| formula | space group | case | method | net spin moment [Bohr magnetons per atom] |
|---|---|---|---|---|
| SrCrO2 | P4/mmm | on the lattice of SrCuO2 | optB88-vdW | 0.75 |
| CoAg | R-3m | - | r2SCAN-L | 0.87 |